Simulation summary

| crystal | symmetry | system | functional | E<sub>strain</sub> [meV/atom] | average in-plane stress (tensile positive) [GPa] |
|---|---|---|---|---|---|
| ScInGaAlO<sub>6</sub> | R3 | biaxially strained by -3% in the (0001) plane | PET-OMAD-S (machine-learned potential) | 25.67 | -13.59 |